When SrYMnSe4 (space group P21/m) is calculated with r2SCAN+rVV10, the strontium electric field gradient (Vzz) is 2.05 ×10²¹ V/m², the η of the EFG at Sr is 0.45, the modulus of the strontium nuclear quadrupole coupling e²Qq/h is 15.1 MHz, the highest Sr NQR frequency is 2.48 MHz, the yttrium electric field gradient (Vzz) is 5.02 ×10²¹ V/m² and the η of the EFG at Y is 0.44.
We ran DFT (r2SCAN) on La4Ga2Ge5 (space group P2/m, #10) and found that its gallium electric field gradient (Vzz) is 3.03 ×10²¹ V/m², its η of the EFG at Ga is 0.52, its modulus of the gallium nuclear quadrupole coupling e²Qq/h is 12.5 MHz and its highest Ga NQR frequency is 6.54 MHz.
When RhIr2Si2 (space group P-3m1, #164) is calculated with DFT (r2SCAN), the rhodium electric field gradient (Vzz) is -4.36 ×10²¹ V/m², the η of the EFG at Rh is 0.00, the silicon electric field gradient (Vzz) is 2.09 ×10²¹ V/m² and the η of the EFG at Si is 0.00.
When Ca3SnBi4 (space group Pmn21) is calculated with r2SCAN+rVV10, the tin electric field gradient (Vzz) is -11.3 ×10²¹ V/m² and the η of the EFG at Sn is 0.46.
We ran DFT (r2SCAN) on La17Al4Si9N33 (space group F-43m) and found that its aluminum electric field gradient (Vzz) is 1.02 ×10²¹ V/m², its η of the EFG at Al is 0.00, its modulus of the aluminum nuclear quadrupole coupling e²Qq/h is 3.61 MHz and its highest Al NQR frequency is 1.08 MHz.
We ran DFT (r2SCAN) on Tl3CaCd2F9 (space group P-3m1, #164) and found that its calcium electric field gradient (Vzz) is -0.70 ×10²¹ V/m², its η of the EFG at Ca is 0.00, its modulus of the calcium nuclear quadrupole coupling e²Qq/h is 0.692 MHz, its highest Ca NQR frequency is 0.148 MHz, its cadmium electric field gradient (Vzz) is 0.75 ×10²¹ V/m² and its η of the EFG at Cd is 0.00.
When YCo2BP (space group I4mm, #107) is calculated with DFT (r2SCAN), the yttrium electric field gradient (Vzz) is -2.08 ×10²¹ V/m², the η of the EFG at Y is 0.00, the cobalt electric field gradient (Vzz) is 3.28 ×10²¹ V/m², the η of the EFG at Co is 0.61, the modulus of the cobalt nuclear quadrupole coupling e²Qq/h is 33.3 MHz and the highest Co NQR frequency is 6.87 MHz.
When ZrTi2Pd (space group P4/mmm, #123) is calculated with DFT (r2SCAN), the zirconium electric field gradient (Vzz) is 2.99 ×10²¹ V/m², the η of the EFG at Zr is 0.00, the modulus of the zirconium nuclear quadrupole coupling e²Qq/h is 12.7 MHz, the highest Zr NQR frequency is 3.82 MHz, the titanium electric field gradient (Vzz) is 1.65 ×10²¹ V/m² and the η of the EFG at Ti is 0.00.
We ran r2SCAN+rVV10 on Rb3AlP2 (space group Ibam, #72) and found that its aluminum electric field gradient (Vzz) is -0.41 ×10²¹ V/m², its η of the EFG at Al is 0.56, its modulus of the aluminum nuclear quadrupole coupling e²Qq/h is 1.46 MHz, its highest Al NQR frequency is 0.416 MHz, its phosphorus electric field gradient (Vzz) is -3.76 ×10²¹ V/m² and its η of the EFG at P is 0.09.
We ran r2SCAN+rVV10 on (O2)BiF6 (space group P-1, #2) and found that its bismuth electric field gradient (Vzz) is -5.73 ×10²¹ V/m², its η of the EFG at Bi is 0.62, its modulus of the bismuth nuclear quadrupole coupling e²Qq/h is 58.5 MHz and its highest Bi NQR frequency is 9.43 MHz.
When Re3S4Br (space group P21/c, #14) is calculated with DFT (r2SCAN), the bromine electric field gradient (Vzz) is 35.7 ×10²¹ V/m², the η of the EFG at Br is 0.86, the modulus of the bromine nuclear quadrupole coupling e²Qq/h is 266 MHz and the highest Br NQR frequency is 149 MHz.
We ran r2SCAN+rVV10 on C24H16Cl2CuN2O4 (space group P-1, #2) and found that its nitrogen electric field gradient (Vzz) is -5.75 ×10²¹ V/m², its η of the EFG at N is 0.21, its modulus of the nitrogen nuclear quadrupole coupling e²Qq/h is 2.84 MHz, its highest N NQR frequency is 2.28 MHz, its copper electric field gradient (Vzz) is -4.68 ×10²¹ V/m² and its η of the EFG at Cu is 0.15.